formula, symmetry, system, functional, remark, result
(10-11)-oriented TiP-type hafnium phosphide surface, -, "outermost layer half a plane of P, subsurface P and Hf", r2SCAN meta-GGA, -, mean in-plane tensile surface stress 1.3 N/m
antiperovskite Mn3PtN, Pm-3m, "(111) surface, ending in N over Mn3Pt", r2SCAN meta-GGA, -, work function φ 5.2 eV
monoclinic CuBeGaSe3, "Cm, #8", H in an interstitial position, HSE06 hybrid DFT, -, trap level E_t − E_v (+/-) 0.70 eV; trap depth E_c − E_t (+/-) 1.09 eV
trigonal Ca3SeS2, "P-3m1, #164", S vacancy defect, r²SCAN with HSE06 band edges, further charges may be stable, emission linewidth at 300 K for electron capture by the +2 charge state 0.41 eV
YbBCO (Ba2YbCu3O7), -, "(011) facet, outermost layer half a plane of O, subsurface O and Cu", r2SCAN meta-GGA, -, mean in-plane tensile surface stress 1.8 N/m
alpha-gallium(III) oxide, -, Al on the Ga site, r²SCAN with HSE06 band edges, -, zero-phonon transition energy for electron capture by the q = +1 defect 3.87 eV; Franck–Condon shift for electron capture at charge +1 1.35 eV; mean phonon energy E_ph for capture of an electron by the +1 charge state 56 meV; lower bound on the electron–phonon coupling strength (Huang–Rhys S) for electron capture at defect charge +1 24.1; classical energy barrier to non-radiative electron capture by the defect in charge state +1 1.18 eV; PL band maximum ħω_max for radiative capture of a CBM electron in charge state +1 2.53 eV
hexagonal scandium oxysulfide (Sc2O2S), "P63/mmc, #194", "N on the S site, in the growth limit that most favours this defect", r²SCAN with HSE06 band edges, -, defect formation energy at mid-gap 2.61 eV
(210)-oriented monoclinic RbBa2(N3)5 surface, "P2/c, #13", "outermost layer 3 N, subsurface 2 N, 3 N and RbBa2N3", r2SCAN meta-GGA, -, surface formation energy 0.3 J/m²